DFT results

HSE06 run on Cs3Sc2Cl9 (R-3c) finished: calculated minimum direct energy gap = 5.40 eV, calculated band gap including spin-orbit coupling = 5.40 eV
r2SCAN run on MgPdCuAu (F-43m) finished: D(EF) with spin-orbit interaction = 0.34 per eV per atom
r2SCAN run on Zr2Te (C2/m) finished: elastic constant C11 = 183 GPa, elastic constant C12 = 61.0 GPa, elastic constant C13 = 67.9 GPa, elastic constant C22 = 134 GPa, elastic constant C23 = 97.4 GPa, elastic constant C33 = 154 GPa
r2SCAN run on Cs2TeOF4 (Cmcm) finished: energy separation between the two highest valence bands = 0.00 eV
r2SCAN run on GaMo3Se3 (P6_3/m) finished: heat of formation = -0.44 eV/atom
r2SCAN+rVV10 run on CoPd2Te6 (P-31m) finished: electronic density of states at the Fermi level N(EF) = 0.34 per eV per atom
r2SCAN run on L12 ScAl3 finished: electronic density of states at the Fermi level N(EF) = 0.30 per eV per atom
r2SCAN run on Ti4TaFe (C2/m) finished: mean net atomic charge of Ti from Bader analysis = 0.78 e, mean net atomic charge of Ta from Bader analysis = -1.09 e, mean net atomic charge of Fe from Bader analysis = -2.02 e